DFT results

compound	space group	case	functional	formation energy in the +1 charge state with the Fermi level at the valence band maximum [eV]	formation energy in the 0 charge state with the Fermi level at the valence band maximum [eV]	formation energy in the -1 charge state with the Fermi level at the valence band maximum [eV]	formation energy in the -2 charge state with the Fermi level at the valence band maximum [eV]	formation energy in the -3 charge state with the Fermi level at the valence band maximum [eV]
Ca₂BiF	P2₁/c	O substituting for Bi (O_Bi), at the chemical potential limit most favorable to the defect	r2SCAN+rVV10 with HSE06 band edges	1.59	2.59	3.72	5.47	7.67